At the r2SCAN+U+rVV10 level, PbMn₃I₈ (lead manganese iodide) in R3̄m shows a closest Mn–I contact distance of 2.94 Å and a closest Pb–I contact distance of 3.15 Å.

According to DFT (r2SCAN), FePd14Pt in Amm2 has a closest Fe–Pd contact distance of 2.72 Å, a first-neighbor distance r(Pd–Pd) of 2.73 Å and a closest Pd–Pt contact distance of 2.73 Å.

According to r2SCAN+rVV10, Cs3ScNp2Te6 in C2/m has a closest Sc–Te contact distance of 2.99 Å, a closest Np–Te contact distance of 3.17 Å and a closest Cs–Te contact distance of 3.74 Å.

According to r2SCAN+rVV10, CuAu-type NaBi has a first-neighbor distance r(Bi–Bi) of 3.39 Å and a first-neighbor distance r(Na–Na) of 3.39 Å.

At the DFT (r2SCAN) level, In5Ga4Sn in Cm shows a first-neighbor distance r(Ga–Ga) of 2.68 Å, a closest In–Ga contact distance of 2.89 Å and a closest In–Sn contact distance of 3.01 Å.

At the r2SCAN+U level, CsK₂YbCr₂O₈ in Cm shows a closest Cr–O contact distance of 1.63 Å, a closest Yb–O contact distance of 2.21 Å, a closest K–O contact distance of 2.72 Å and a closest Cs–O contact distance of 3.14 Å.

At the DFT (r2SCAN) level, the Mg-Rh-Pd compound Mg₄RhPd in P4/mmm shows a closest Mg–Rh contact distance of 2.67 Å and a closest Mg–Pd contact distance of 2.72 Å.

According to DFT (r2SCAN), Pd₂RhTe₄ (palladium rhodium telluride) in C2/m has a closest Pd–Te contact distance of 2.68 Å and a closest Rh–Te contact distance of 2.70 Å.

At the DFT (r2SCAN) level, the Ca-Ti-Bi compound CaTi₃Bi₄ in Fmmm shows a closest Ti–Bi contact distance of 2.89 Å and a closest Ca–Bi contact distance of 3.21 Å.

According to r2SCAN+rVV10, C₁₄H₁₂N₂O₆ in P2₁/c has a closest C–H contact distance of 1.08 Å, a closest O–N contact distance of 1.23 Å, a closest C–O contact distance of 1.35 Å and a first-neighbor distance r(C–C) of 1.38 Å.

At the DFT (r2SCAN) level, KIrBeH₆ (potassium iridium beryllium hydride) in P312 shows a closest Ir–H contact distance of 1.66 Å, a closest Be–H contact distance of 1.74 Å and a closest K–H contact distance of 2.49 Å.

At the r2SCAN+rVV10 level, La₄CoTe₂ (lanthanum cobalt telluride) in I4/mmm shows a closest La–Co contact distance of 2.43 Å and a closest La–Te contact distance of 3.35 Å.

At the DFT (r2SCAN) level, Y₅Ge₃O in P6₃/mcm shows a closest Y–O contact distance of 2.50 Å and a closest Y–Ge contact distance of 2.92 Å.

According to r2SCAN+rVV10, Cs3Sn2Br5Cl2 in I4/mmm has a closest Sn–Cl contact distance of 2.72 Å, a closest Sn–Br contact distance of 2.89 Å, a closest Cs–Cl contact distance of 3.37 Å and a closest Cs–Br contact distance of 3.74 Å.

According to r2SCAN+rVV10, RbLaHgCl6 in P-31c has a closest Hg–Cl contact distance of 2.68 Å, a closest La–Cl contact distance of 2.80 Å and a closest Rb–Cl contact distance of 3.24 Å.

According to DFT (r2SCAN), PdPtZn3 in Cmcm has a closest Pt–Zn contact distance of 2.61 Å and a closest Pd–Zn contact distance of 2.62 Å.